Calculated properties

DFT-r2SCAN run on orthorhombic BeCN2 (Pnma), neutral beryllium vacancy finished: change in total supercell magnetisation on introducing a vacancy = 2 Bohr magnetons
DFT-r2SCAN run on rhombohedral perovskite CuLaO3, neutral copper vacancy finished: change in total supercell magnetisation on introducing a vacancy = 0.47 Bohr magnetons
DFT-r2SCAN run on hexagonal NbMg2Na3O6 (P6_322), neutral niobium vacancy finished: change in total supercell magnetisation on introducing a vacancy = 5 Bohr magnetons
DFT-r2SCAN run on tetragonal WHfGa2Sr4O12 (P4/m), neutral oxygen vacancy finished: change in total supercell magnetisation on introducing a vacancy = 0.00 Bohr magnetons
DFT-r2SCAN run on BaGe4O9 (P321), neutral O vacancy finished: change in total supercell magnetisation on introducing a vacancy = 0.00 Bohr magnetons
DFT-r2SCAN run on cubic Pt6La4O19 (Pn-3), neutral oxygen vacancy finished: change in total supercell magnetisation on introducing a vacancy = -0.12 Bohr magnetons
r²SCAN+rVV10 run on trigonal PbSrTe2 (P-3m1), neutral tellurium vacancy finished: change in total supercell magnetisation on introducing a vacancy = 0.00 Bohr magnetons
DFT-HSE06 run on rhombohedral CeIn4Al3B8O24 (R-3), neutral oxygen vacancy finished: change in total supercell magnetisation on introducing a vacancy = 0.00 Bohr magnetons
r²SCAN+rVV10 run on monoclinic Ta2Ag3Cs6SbTe12 (Cc), neutral silver vacancy finished: change in total supercell magnetisation on introducing a vacancy = 0.85 Bohr magnetons
DFT-r2SCAN run on monoclinic GaIr2 (P2/m), neutral iridium vacancy finished: change in total supercell magnetisation on introducing a vacancy = 0.00 Bohr magnetons
DFT-PBEsol run on cubic Pt7Sc (Fm-3m), neutral platinum vacancy finished: change in total supercell magnetisation on introducing a vacancy = 0.00 Bohr magnetons
r²SCAN+rVV10 run on triclinic ordered Cd1.5Zn3.5Cl8 (P-1), neutral cadmium vacancy finished: change in total supercell magnetisation on introducing a vacancy = 0.00 Bohr magnetons
DFT-r2SCAN run on cubic ZrSc3N4 (Pm-3m), neutral nitrogen vacancy finished: change in total supercell magnetisation on introducing a vacancy = 0.00 Bohr magnetons
DFT-r2SCAN run on trigonal ZrMgN2 (P3m1), neutral nitrogen vacancy finished: change in total supercell magnetisation on introducing a vacancy = 1 Bohr magnetons
r²SCAN+rVV10 run on CsCdAl2As3 (Ama2), neutral Cd vacancy finished: change in total supercell magnetisation on introducing a vacancy = 0.45 Bohr magnetons
r²SCAN+rVV10 run on orthorhombic AgCuBa2As2 (Pmma), neutral silver vacancy finished: change in total supercell magnetisation on introducing a vacancy = 0.00 Bohr magnetons